Calculated properties

HSE06 hybrid DFT gives P1 S2 Se2 Y1 (space group P1̄, no. 2) a calculated bandgap of 2.21 eV. r2SCAN+rVV10 predicts that Cl2 Se2 Y1 (space group C2/m, no. 12) has a calculated bandgap of 1.03 eV. HSE06 hybrid DFT predicts that Mn3RuS6 (space group R-3) has a calculated bandgap of 0.00 eV. HSE06 hybrid DFT predicts that LiVI4 (space group P-1) has a calculated bandgap of 1.38 eV. HSE06 hybrid DFT gives Pt1 Rh2 S4 (space group Fd3̄m, no. 227) a calculated bandgap of 0.00 eV. HSE06 hybrid DFT predicts that C₁₀H₁₄ (space group P2₁/c, no. 14) has a calculated bandgap of 4.88 eV. HSE06 hybrid DFT gives Rh1 Se4 V1 (space group Pmn2₁, no. 31) a calculated bandgap of 0.00 eV. r2SCAN meta-GGA predicts that Au3 Ba1 Mg5 (space group Cmcm, no. 63) has a calculated bandgap of 0.00 eV. r2SCAN+rVV10 gives Bi3 La2 Sn1 Zn1 (space group P4̄m2, no. 115) a calculated bandgap of 0.00 eV. r2SCAN+U gives F6 Li1 Mg1 Mo1 (space group P3̄1c, no. 163) a calculated bandgap of 5.15 eV. HSE06 hybrid DFT predicts that Tutton salt Tl₂Co(SeO₄)₂·6H₂O has a calculated bandgap of 4.73 eV. HSE06 hybrid DFT gives C₁₅H₁₁Cl₂NOS (space group P1̄, no. 2) a calculated bandgap of 4.38 eV. HSE06 hybrid DFT predicts that C10H7ClO (space group Pna21) has a calculated bandgap of 3.37 eV. HSE06 hybrid DFT predicts that Ca2CoPtO6 (space group P-1) has a calculated bandgap of 0.67 eV. r2SCAN meta-GGA predicts that O12 P4 Pb1 Rb2 (space group I4̄, no. 82) has a calculated bandgap of 5.74 eV. r2SCAN meta-GGA gives Mg4Pd2Pt (space group R-3m) a calculated bandgap of 0.00 eV. HSE06 hybrid DFT predicts that CeAc2CrO6 (space group Fm-3m) has a calculated bandgap of 0.96 eV. HSE06 hybrid DFT predicts that Cl7 Te1 Tl3 (space group Cm, no. 8) has a calculated bandgap of 2.97 eV. HSE06 hybrid DFT gives Al2 O3 (space group C2/c, no. 15) a calculated bandgap of 6.54 eV. In the lab, Al2 O3 (α (sapphire), R-3c) shows a band gap of 8.8 eV. HSE06 hybrid DFT gives S5 Si1 Y2 (space group P2₁/c, no. 14) a calculated bandgap of 3.33 eV. r2SCAN+rVV10 predicts that S4 Sc1 Tl2 Y1 (space group P2/m, no. 10) has a calculated bandgap of 1.17 eV. HSE06 hybrid DFT predicts that K2Cd2PuTe4 (space group C2/m) has a calculated bandgap of 0.47 eV. HSE06 hybrid DFT predicts that InNb3O9 (space group P21) has a calculated bandgap of 4.29 eV. HSE06 hybrid DFT gives Al1 H4 K1 O14 P4 (space group P1̄, no. 2) a calculated bandgap of 7.82 eV. HSE06 hybrid DFT gives Ge1 Sn2 Te3 (space group Immm, no. 71) a calculated bandgap of 0.23 eV. r2SCAN+U+rVV10 gives Br6 K1 Mn1 Na2 (space group P1, no. 1) a calculated bandgap of 0.36 eV. HSE06 hybrid DFT predicts that Cl6 Rh1 Sc1 (space group C2, no. 5) has a calculated bandgap of 3.42 eV. HSE06 hybrid DFT gives Ag1 Br8 K1 Sc2 (space group P2/m, no. 10) a calculated bandgap of 3.17 eV. HSE06 hybrid DFT predicts that Eu3 F2 K9 O32 Si12 (space group P1̄, no. 2) has a calculated bandgap of 4.07 eV. HSE06 hybrid DFT gives Ce1 Dy1 Ho2 N4 (space group P2/m, no. 10) (remark: 4f levels left out) a calculated bandgap of 0.00 eV. HSE06 hybrid DFT predicts that Li2 Mg1 Se4 Te1 (space group Imma, no. 74) has a calculated bandgap of 0.69 eV. HSE06 hybrid DFT predicts that Na4IrO5 (space group P-1) has a calculated bandgap of 2.23 eV.